Crystal & Space group & Case & Functional & Volume [Å³ per atom] \\
\hline
rhombohedral Ti$_2$GaN & No. 166 & external pressure of 10 GPa & PET-OMAD-S (machine-learned potential) & 11.9 \\